First-principles data

According to HSEsol, of the electrons alone, at long wavelengths, AgAu$_4$I$_4$Cl (space group I2$_1$2$_1$2$_1$) has a refractive index n of 2.067 and a birefringence Δn of 0.345.